Simulation summary

crystal & space group & theory & heat of formation [eV/atom] \\
\hline
thallium molybdenum chloride (Tl$_2$MoCl$_6$) & No. 139 & r2SCAN+rVV10 & -1.3 \\